{"compound": "Co1 In1 Ni2 Sb1", "space_group": "P-6m2", "system": "neutral In self-interstitial, simulation box of 30 atoms", "method": "AM05", "electronic density of states near the Fermi level (within about 0.4 eV) [states/eV per atom]": 0.792}
{"compound": "Pt7Cu", "space_group": "Fm-3m", "system": "Sn substituting for Pt (next to 2 Cu and 10 Pt), 1 in 28", "method": "PBEsol", "electronic density of states near the Fermi level (within about 0.4 eV) [states/eV per atom]": 1.056}
{"compound": "Al6 Sr1 Zn2", "space_group": "P4/mmm", "system": "La replacing Sr, on 1 of 4 sublattice sites", "method": "optB86b-vdW", "remark": "doubtful", "electronic density of states near the Fermi level (within about 0.4 eV) [states/eV per atom]": 0.423}
{"compound": "Ag1 Pt3", "space_group": "P-6m2", "system": "neutral Pt vacancy (next to 3 Ag and 9 Pt), simulation box of 36 atoms", "method": "r²SCAN+rVV10", "electronic density of states near the Fermi level (within about 0.4 eV) [states/eV per atom]": 1.044}
{"compound": "Mn8 Mo1 W3", "space_group": "P3m1", "system": "neutral W antisite on the Mn site (site 1 of 4), simulation box of 36 atoms", "method": "HSE06", "electronic density of states near the Fermi level (within about 0.4 eV) [states/eV per atom]": 0.829}
{"compound": "Ge2 Hf3", "space_group": "P4/mbm", "system": "Pd replacing Ge, on 1 of 12 sublattice sites", "method": "r²SCAN+rVV10", "electronic density of states near the Fermi level (within about 0.4 eV) [states/eV per atom]": 0.655}
{"compound": "C15 TiCo2", "space_group": "Fd-3m", "method": "vdW-DF2", "electronic density of states near the Fermi level (within about 0.4 eV) [states/eV per atom]": 1.393}
{"compound": "As1 Cu2 Sb1 Sr1", "space_group": "P4/nmm", "method": "r²SCAN+SOC", "electronic density of states near the Fermi level (within about 0.4 eV) [states/eV per atom]": 0.339}
{"compound": "Pd1 Pt6 Sn1", "space_group": "P4/mmm", "system": "neutral Pt vacancy (next to 4 Pd and 8 Pt), simulation box of 32 atoms", "method": "HSE06", "electronic density of states near the Fermi level (within about 0.4 eV) [states/eV per atom]": 0.717}
{"compound": "Ga1 O1 Y3", "space_group": "Cmcm", "method": "HSE06", "electronic density of states near the Fermi level (within about 0.4 eV) [states/eV per atom]": 0.526}
{"compound": "Al2 Pt1 Y1 Zn1", "space_group": "I4mm", "system": "neutral Y vacancy, simulation box of 25 atoms", "method": "HSE06", "electronic density of states near the Fermi level (within about 0.4 eV) [states/eV per atom]": 0.409}
{"compound": "NbWSe3Te", "space_group": "P3m1", "system": "Br substituting for Te (site 2 of 2), 1 in 6", "method": "optB88-vdW", "electronic density of states near the Fermi level (within about 0.4 eV) [states/eV per atom]": 0.466}
{"compound": "C2 V3", "space_group": "Cmcm", "system": "Fe replacing vanadium (4-fold site), on 1 of 18 sublattice sites", "method": "vdW-DF-cx", "electronic density of states near the Fermi level (within about 0.4 eV) [states/eV per atom]": 0.599}
{"compound": "Hf7 N8 Zr1", "space_group": "P-1", "method": "HSE06", "electronic density of states near the Fermi level (within about 0.4 eV) [states/eV per atom]": 0.272}
{"compound": "Mo8 Ta3 W1", "space_group": "P1", "system": "neutral Mo vacancy (site 7 of 8), simulation box of 24 atoms", "method": "r²SCAN+SOC", "electronic density of states near the Fermi level (within about 0.4 eV) [states/eV per atom]": 0.613}
{"compound": "As2 Ba1 Pt2", "space_group": "I4/mmm", "system": "neutral As vacancy (4-fold site), simulation box of 30 atoms", "method": "r2SCAN", "electronic density of states near the Fermi level (within about 0.4 eV) [states/eV per atom]": 0.399}
{"compound": "Cu6InGa", "space_group": "P-6m2", "system": "neutral Cu vacancy (site 2 of 2), 24-atom cell", "method": "PBEsol", "electronic density of states near the Fermi level (within about 0.4 eV) [states/eV per atom]": 0.324}
{"compound": "Mo1 Nb11", "space_group": "Cmmm", "method": "r2SCAN", "electronic density of states near the Fermi level (within about 0.4 eV) [states/eV per atom]": 1.292}
{"compound": "Co1 Fe1 Ga1 V1", "space_group": "F-43m", "method": "r²SCAN+rVV10", "electronic density of states near the Fermi level (within about 0.4 eV) [states/eV per atom]": 0.642, "DOS spin polarization near EF [%]": 46.54, "largest local spin magnetic moment μ_spin [Bohr magnetons]": 1.014}
{"compound": "Ni1 Rh3", "space_group": "Pmmm", "system": "neutral Rh antisite on the Ni site, simulation box of 32 atoms", "method": "LDA", "electronic density of states near the Fermi level (within about 0.4 eV) [states/eV per atom]": 1.564}
{"compound": "Ge1 Sc2 Te1", "space_group": "R-3m", "system": "Sb replacing Te, on 1 of 7 sublattice sites", "method": "r²SCAN+D3(BJ)", "electronic density of states near the Fermi level (within about 0.4 eV) [states/eV per atom]": 0.234}
{"compound": "Co1 Fe6 Ge1", "space_group": "R-3m", "system": "Cr replacing Fe (next to 3 Co, 10 Fe and 1 Ge), on 1 of 24 sublattice sites", "method": "optB86b-vdW", "electronic density of states near the Fermi level (within about 0.4 eV) [states/eV per atom]": 0.861, "DOS spin polarization near EF [%]": -21.03, "cell spin magnetic moment [Bohr magnetons]": 60.44, "largest local spin magnetic moment μ_spin [Bohr magnetons]": 2.500}
{"compound": "Co2 Ni1 Ta1", "space_group": "P4/mmm", "system": "neutral Co vacancy, simulation box of 32 atoms", "method": "r²SCAN+rVV10", "electronic density of states near the Fermi level (within about 0.4 eV) [states/eV per atom]": 0.408, "DOS spin polarization near EF [%]": -57.98, "cell spin magnetic moment [Bohr magnetons]": 5.866, "largest local spin magnetic moment μ_spin [Bohr magnetons]": 0.774}
{"compound": "Ir1 Rh9 Ti2", "space_group": "P4/mmm", "method": "MS-PBEl", "electronic density of states near the Fermi level (within about 0.4 eV) [states/eV per atom]": 0.825}